Simulation summary

Calculations on Ge at the coincidence interface of Cu(111) with β-Si3N4(0001) (one solute atom per 0.50 nm², matched at 9:1 surface cells, rotated by 0°, Si3N4 strained by -0.3% and -0.3%) with DFT-r2SCAN (remark: not checked against measurements; an idealized interface, with no sites tried inside the Si3N4; the conductor would break within itself first; the fracture surfaces are metastable; includes a transfer of charge that parted faces wouldn't have) yield a fracture-surface segregation energy of a solute from a substitutional site in bulk Cu to the Si₃N₄ fracture surface, negative if bound of -0.18 eV.
Calculations on Ru at the Cu(111)/Ti(0001) coincidence interface (one solute atom per 0.66 nm², matched at 4:3 surface cells, rotated by 30°, Ti strained by -0.6% and -0.6%) with DFT-r2SCAN (remark: not checked against measurements; an idealized interface, with no sites tried inside the Ti; the conductor would break within itself first) yield a fracture-surface segregation energy of a solute in Cu, from a bulk substitutional site to the Cu fracture surface, negative if bound of 0.16 eV.
Calculations on Bi at the coincidence interface of Cu(111) with bcc Ta(110) (one solute atom per 0.78 nm², matched at 14:10 surface cells, rotated by 10.2°, Ta strained by 3.1% and -2.7%) with DFT-r2SCAN (remark: not checked against measurements; an idealized interface, with no sites tried inside the Ta; the conductor would break within itself first) yield a segregation energy E_seg^surf for the Ta free surface exposed by fracture, measured from a substitutional bulk Cu site (< 0 if bound) of -3.51 eV.
Calculations on S segregated at the Σ3 (112)[11̄0] symmetric tilt grain boundary in fcc Cu (one solute atom per 0.63 nm²) with DFT-r2SCAN (remark: not checked against measurements) yield a ΔE_seg,FS from substitutional bulk Cu, minimum-energy site on either fracture surface, negative if bound of -2.60 eV.
With DFT-r2SCAN, we obtain for Ni at the Cu/TaN coincidence phase boundary, (111) plane of Cu against the N-terminated (0001) plane of WC-type TaN (one solute atom per 0.66 nm², matched at 4:3 surface cells, rotated by 30°, TaN strained by -0.6% and -0.6%) (remark: not checked against measurements; an idealized interface, with no sites tried inside the TaN; the fracture surfaces are metastable) a fracture-surface segregation energy of a solute from a substitutional site in bulk Cu to the TaN fracture surface, negative if bound of 0.00 eV.
Calculations on S at the Cu(111)/Al-terminated wurtzite AlN(0001) coincidence interface (one solute atom per 0.72 nm², matched at 13:9 surface cells, rotated by 13.9°, AlN strained by -2.2% and -2.2%) with DFT-r2SCAN (remark: not checked against measurements; an idealized interface, with no sites tried inside the AlN; the conductor would break within itself first; includes a transfer of charge that parted faces wouldn't have) yield a fracture-surface segregation energy of a solute from a substitutional site in bulk Cu to the AlN fracture surface, negative if bound of -4.73 eV.
Calculations on the Mn atom at the Cu/Ta₂N coincidence interface with Cu(111) parallel to Ta-terminated trigonal Ta₂N(0001) (one solute atom per 0.72 nm², matched at 13:9 surface cells, rotated by 13.9°, Ta2N strained by -1.2% and -1.2%) with DFT-r2SCAN (remark: not checked against measurements; an idealized interface, with no sites tried inside the Ta2N; the conductor would break within itself first) yield a fracture-surface segregation energy of a solute from a substitutional site in bulk Cu to the Ta₂N fracture surface, negative if bound of 0.12 eV.
With DFT-r2SCAN, we obtain for Cl at the Cu(111)/Ru(0001) coincidence interface (one solute atom per 0.72 nm², matched at 13:12 surface cells, rotated by 16.1°, Ru strained by -2.7% and -2.7%) (remark: not checked against measurements; an idealized interface, with no sites tried inside the Ru; the conductor would break within itself first) a fracture-surface segregation energy of a solute in Cu, from a bulk substitutional site to the Cu fracture surface, negative if bound of -3.81 eV.
Calculations on Ag at the coincidence interface of Cu(001) with TiN(001) (one solute atom per 0.83 nm², matched at 13:9 surface cells, rotated by 33.7°, TiN strained by 1.5% and 1.5%) with DFT-r2SCAN (remark: not checked against measurements; an idealized interface, with no sites tried inside the TiN) yield a fracture-surface segregation energy of a solute in Cu, from a bulk substitutional site to the Cu fracture surface, negative if bound of -0.97 eV.
Calculations on S at the coincidence interface of Cu(111) with Si-terminated 3C-SiC(111) (one solute atom per 0.72 nm², matched at 13:9 surface cells, rotated by 13.9°, SiC strained by -1.4% and -1.4%) with DFT-r2SCAN (remark: not checked against measurements; an idealized interface, with no sites tried inside the SiC; the conductor would break within itself first) yield a fracture-surface segregation energy of a solute in Cu, from a bulk substitutional site to the Cu fracture surface, negative if bound of -2.22 eV.
With DFT-r2SCAN, we obtain for Bi at the coincidence interface of Cu(111) with O-terminated α-Al2O3(0001) (one solute atom per 0.72 nm², matched at 13:4 surface cells, rotated by 13.9°, Al2O3 strained by -4.2% and -4.2%) (remark: not checked against measurements; an idealized interface, with no sites tried inside the Al2O3; the host has moments that may be an artifact; the fracture surfaces are metastable; the conductor would break within itself first; the bare oxygen-rich face may have a lower form) a fracture-surface segregation energy of a solute in Cu, from a bulk substitutional site to the Cu fracture surface, negative if bound of -3.66 eV.
With r²SCAN+rVV10, we obtain for manganese at the coincidence interface joining Cu(111) to a graphene bilayer (one solute atom per 0.66 nm², matched at 12:13 surface cells, rotated by 16.1°, graphene strained by -1.5% and -1.5%) (remark: not checked against measurements; an idealized interface, with no sites tried inside the graphene) a free-surface segregation energy from a substitutional site in bulk Cu (negative if bound) (solute on the graphene fracture surface) of 3.10 eV.